Simulation summary

[HSE] Y-Pb compound YPb2 [No. 141]: formation energy = -0.2 eV/atom [lab value: YPb2 (phase not stated): formation enthalpy -111.7 kJ/mol (direct isoperibol calorimetry)]